Calculated properties

Co4PtFe (Pmm2) | EAM (force field) | lowest optical-branch frequency at the BZ center (negative for an imaginary mode) 58.88 cm⁻¹
Cu$_{2}$CdSnS$_{4}$ (C2, monoclinic) | r2SCAN | volume 21 Å3/atom
FeSn2TaO8 (Immm) | r2SCAN (remark: not the ground state) | formation energy from the elements -2.1 eV per atom
W2NiAg (Pmm2), at 4 GPa | PBEsol+DMFT | largest long-lived d-shell local moment in the paramagnetic state 0.085 μB | maximum equal-time d-shell moment 1.049 μB | quasiparticle mass renormalization 1.145
BaPdGa6 (P4/mmm) | PET-OMAD-S (machine-learned potential) | formation energy from the elements -0.5 eV per atom
Pt$_{2}$Ag$_{3}$ (R$\bar{3}$m, rhombohedral) | EAM (force field) | C$_{44}$ 36.58 GPa | Poisson's ratio (Hill) 0.359 | v$_{L}$ (polycrystal) 3.845 km s⁻¹ | polycrystalline shear wave velocity 1.801 km s⁻¹ | θ$_{D}$ from the mean sound velocity 241.4 K
CdSnS$_{2}$ (Pmmm, orthorhombic) | PBEsol | calculated bandgap energy 0.0 eV
Ni3ZnO7 (R-3), +2% biaxial strain in the (0001) plane, other dimensions held | DD-RSH-CAM | calculated minimum direct energy gap 2.853 eV
Fe$_{3}$Al (Fm$\bar{3}$m, cubic), -0.75% [110] uniaxial strain | HSE06 | calculated bandgap energy 0.0 eV [measured: unstrained Fe3Al (Fm-3m): band gap = 0 eV (metallic, no gap)]
RuAgCo (P3m1, trigonal) | PBEsol (remark: doubtful) | density of states N(E) averaged over approximately E$_{F}$ ± 0.2 eV 0.939 states/eV per atom | electron spin polarization in an energy window around E$_{F}$ -26.44 % | maximum atom-resolved spin moment 1.761 μB
C4H10Br2CuN10 (P-1), at 8 GPa | r2SCAN+D3(BJ) (remark: doubtful) | effective mass of electrons 4.83 m_0
AlBNP (P3m1, trigonal) | rVV10 | formation energy from the elements -0.3 eV per atom
SnGe$_{2}$Si$_{3}$N$_{8}$ (Pm, monoclinic) | MACE-MPA-0 (machine-learned potential) (remark: without LO-TO splitting) | highest Γ-point phonon frequency 929 cm⁻¹
Al4InP2Sb3 (Imm2), -0.75% uniaxial strain along [001] | HSE06 | calculated bandgap energy 1.4 eV
LiCdCl$_{3}$ (C2/m, monoclinic) | r2SCAN+D3(BJ) | effective mass of electrons 0.50 m_0
cubic perovskite KNbO$_{3}$, +3% [001] uniaxial strain | DD-PBE0 | threshold energy for strong absorption (10 per micrometer) 3.465 eV | spectral reflectance at 589 nm 17.18 % | refractive index at 589 nm 2.416 | imaginary part of the refractive index at 589 nm 0.000 | refractive index at 193 nm 1.311 | imaginary part of the refractive index at 193 nm 1.729 [measured: unstrained KNbO3 (Amm2): refractive index = 2.3]
TiNbMo$_{6}$ (P4/mmm, tetragonal) | PBEsol | B$_{0}$ 247 GPa
ReW3S4Te4 (Pm) | rev-vdW-DF2 | volume 22 Å3/atom
Nb$_{16}$CuPt (Cmmm, orthorhombic), +0.8% (010) biaxial strain | PET-OMat-S (machine-learned potential) | E$_{strain}$ 1.025 meV atom⁻¹ | ⟨σ$_{∥}$⟩ (tension positive) 1.141 GPa
Cs2NaSmCl6 (Fm-3m) | WC | density of states N(E) averaged over approximately E$_{F}$ ± 0.2 eV 1.064 states/eV per atom | electron spin polarization in an energy window around E$_{F}$ 100 % | maximum atom-resolved spin moment 5.139 μB
Pd$_{6}$Ga (R$\bar{3}$, rhombohedral) | r2SCAN | volume 15 Å3/atom
IrAgCuAl$_{5}$ (P3m1, trigonal) | HSE06 | density of states N(E) averaged over approximately E$_{F}$ ± 0.2 eV 0.236 states/eV per atom
Ti$_{3}$Pd$_{2}$PtIn$_{3}$ (P$\bar{6}$2m, hexagonal) | r2SCAN | density of states N(E) averaged over approximately E$_{F}$ ± 0.2 eV 0.389 states/eV per atom | electron spin polarization in an energy window around E$_{F}$ 27.70 % | maximum atom-resolved spin moment 0.613 μB
Mn$_{2}$Ru$_{4}$SiGe (P4/mmm, tetragonal) | HSE06 | calculated bandgap energy 0.0 eV
Y$_{2}$HfIr$_{3}$ (P4/mmm, tetragonal) | PET-MAD-S 1.6 (machine-learned potential) | C$_{44}$ 50.89 GPa | Poisson's ratio (Hill) 0.362 | v$_{L}$ (polycrystal) 3.925 km s⁻¹ | polycrystalline shear wave velocity 1.827 km s⁻¹ | θ$_{D}$ from the mean sound velocity 228.8 K
MnIr$_{2}$Al (P4/mmm, tetragonal) | vdW-DF2 | density of states N(E) averaged over approximately E$_{F}$ ± 0.2 eV 0.450 states/eV per atom | ⟨v$_{F}$⟩ 2.892 10⁵ m/s | electron spin polarization in an energy window around E$_{F}$ 95.31 % | maximum atom-resolved spin moment 3.299 μB
CH$_{7}$N$_{7}$O$_{4}$ (Pc, monoclinic), at 2 gigapascals | rVV10 | effective mass of electrons 3.58 m_0
NbNi$_{2}$Si$_{2}$ (I4/mmm, tetragonal) | r2SCAN | volume 13 Å3/atom
MnCoHfSi$_{2}$ (I$\bar{4}$m2, tetragonal) | r2SCAN | B$_{0}$ 199 GPa
Pt$_{2}$Si$_{3}$ (P$\bar{4}$c2, tetragonal) | N12 | density of states N(E) averaged over approximately E$_{F}$ ± 0.4 eV 0.391 states/eV per atom
Pd$_{3}$Pt$_{3}$Al$_{8}$ (P2/m, monoclinic) | r2SCAN | formation energy from the elements -0.8 eV per atom
CoNiAl (P3m1, trigonal) | PBEsol | B$_{0}$ 162 GPa